Calculated properties

crystal  space group  system  theory  remark  result
NbAl3  I4/mmm  D022 structure, in shear on (010) along [100], other stresses relaxed  RPBE  the same calculation in r2SCAN missed its lab check  ideal shear strength (first peak of the true stress) 22.5 GPa
Si (silicon)  P6_3/mmc  hexagonal-diamond structure, in shear on (0001) along [2-1-10], other stresses relaxed  RPBE  the same calculation in r2SCAN missed its lab check  ideal shear strength (first peak of the true stress) 8.63 GPa
RhAl (rhodium aluminide)  Pm-3m  fully relaxed (110)[001] shear deformation  r²SCAN  this method missed its lab check; in r2SCAN an instability sets in before the peak  ideal shear strength (first peak of the true stress) 17.9 GPa; ratio of the ideal strength to the shear modulus 0.145
InAs  F-43m  under a constant hydrostatic tension of 2 GPa, in shear on (111) along [11-2], other stresses relaxed, stress and strain counted from the hydrostatic state  RPBE  not checked against measurements  ideal shear strength (first peak of the true stress) 3.75 GPa; engineering shear strain at the peak stress 42 %